First-principles data

At the DFT-HSE06 level, carborundum in C2/m, no. 12 (-2.4% axial strain in the [100] direction) shows a lowest zone-center optical phonon frequency (negative if imaginary) of 226.4 cm^-1.
At the PET-OMat-S+D3(BJ) (machine-learned potential) level, Te₂Se in P6₃mc, no. 186 shows a lowest zone-center optical phonon frequency (negative if imaginary) of 23.80 cm^-1.
At the DFT-PBEsol level, Cd₅STe₄ in I4̄m2, no. 119 shows a lowest zone-center optical phonon frequency (negative if imaginary) of 29.11 cm^-1, an orientation-averaged phonon thermal conductivity at 300 K of 3.683 W/mK, a phonon thermal conductivity perpendicular to the c-axis at 300 K of 4.077 W/mK and an average κL at 300 K (isotopically pure) of 3.729 W/mK.
According to DFT-r2SCAN, TaMo₃ in Immm, no. 71 (applied [010]–[001] shear of +3%) has a lowest zone-center optical phonon frequency (negative if imaginary) of 164.2 cm^-1.